crystal	symmetry	system	experiment	method	remark	result
trigonal Cd3S2Se	P-3m1	-	-	r2SCAN	doubtful: the average over energy may be far from the value at the Fermi level itself, and can even change the other way	DOS within ~0.4 eV of E_F 0.093 states/eV per atom
PbZnO2	P4mm	sheet, 2 layers	-	HSE06	-	theoretical VBM–CBM gap 2.26 eV
AuPdSn2	-	(11-20) film, about 8 Å thick, with In for the outermost Sn	-	PBEsol	-	DOS within ~0.2 eV of E_F 0.540 states/eV per atom
trigonal NiCu2Al intermetallic	P3m1	(11-20)-oriented surface, d_slab = 6.7 Å	-	EAM (force field)	-	surface energy σ 1.57 J m⁻²
rhombohedral ordered CdSe0.5Te0.5	R3m	Hg_Cd (next to 1 Se and 3 Te), substituted fraction x = 1/14	-	HSE06@PBE	-	theoretical widest gap in the density of states around E_F 0.759 eV; theoretical HOMO-LUMO gap 0.759 eV
hexagonal molybdenum chromium sulfide MoCrS4	P-6m2	neutral V_S (next to 3 Cr), 24-atom host supercell	-	rVV10	doubtful: the moment doesn't fit the electron count, so bands are partly filled on this k-mesh	net spin magnetic moment per cell 3.885 Bohr magnetons; maximum spin magnetic moment on a single atom 1.418 Bohr magnetons
orthorhombic In2BAs3	Imm2	(100)-oriented surface, d_slab = 7.8 Å	-	PW91	-	electron affinity χ 4.05 eV
tetragonal Si2GeC	P-4m2	-	-	r2SCAN	doubtful: it includes the strain energy of another functional's geometry	excess enthalpy over a mechanical mixture of F-43m SiC and F-43m SiGe 464.6 meV atom⁻¹
monoclinic scandium gallium aluminum oxide Sc2GaAlO6	Cm	N_O (next to 1 Al, 1 Ga and 2 Sc), substituted fraction x = 1/24	-	HSE03	-	theoretical HOMO-LUMO gap 2.062 eV; net spin magnetic moment per cell 1 Bohr magnetons; maximum spin magnetic moment on a single atom 0.562 Bohr magnetons
Si4CGe3	Cm	(010) surface, 7.3 Å film	-	r2SCAN+D3(BJ)-ATM	-	ionization energy 4.91 eV
monoclinic ordered SnS1.5Se0.5	Pm	-	-	PBE+D3(BJ)	doubtful	effective mass of electrons 0.35 m0
hexagonal scandium yttrium aluminum oxide ScY2AlO6	P-6m2	-	-	PBE	-	formation energy per atom -3.38 eV atom⁻¹
orthorhombic hafnium tin sulfide HfSnS4	Imma	-	-	optB88-vdW	-	effective mass of electrons 0.19 m0
zinc-blende ZnS	-	(110)-oriented surface, d_slab = 9.5 Å	-	WC	doubtful: it includes the strain energy of another functional's geometry	surface energy σ 0.52 J m⁻²
sapphire (aluminium oxide)	-	(0001)-oriented surface, d_slab = 6.6 Å	Al2O3 (R-3c): mean surface energy 1 J/m² (from equilibrium with liquid nickel, sessile drop)	MACE-MPA-0+D3(BJ) (machine-learned potential)	-	surface energy σ 1.93 J m⁻²
InGa2P2As	Imm2	(100) surface, 4.0 Å film	-	BLYP	-	electron affinity χ 3.13 eV
MgMnGe	P4/nmm	(001) surface, 19.3 Å film	-	PBEsol	-	average nearest-neighbor distance 2.556 Å; slab thickness between the outermost nuclei 17.00 Å; smallest interatomic separation 2.445 Å
Al3InAs4	P-43m	-	-	PBEsol	-	mean atomic volume 24.0 Å3/atom
hexagonal WTiSe2Te2	P-6m2	-	-	r2SCAN+rVV10	-	DOS within ~0.4 eV of E_F 0.420 states/eV per atom
cubic ordered Sn0.75Si0.25C	P-43m	-	-	PBE	-	bulk modulus 144 GPa
monoclinic TiMoNi4 intermetallic	C2/m	-	-	PET-OMat-S (machine-learned potential)	-	lowest zone-center optical phonon frequency (negative if imaginary) 133.4 cm⁻¹
MoP	P-6m2	(11-20) surface, 6.4 Å film	-	PBEsol	-	average nearest-neighbor distance 2.390 Å; slab thickness between the outermost nuclei 5.045 Å; smallest interatomic separation 2.357 Å
trigonal Zn6S5Se	P3m1	neutral V_Zn (site 4 of 6), 36-atom host supercell	-	PBE	doubtful: the moment doesn't fit the electron count, so bands are partly filled on this k-mesh	theoretical widest gap in the density of states around E_F 1.626 eV; theoretical HOMO-LUMO gap 0.000 eV
NaCl-type scandium arsenide	-	-	-	PBEsol	-	DOS within ~0.4 eV of E_F 0.153 states/eV per atom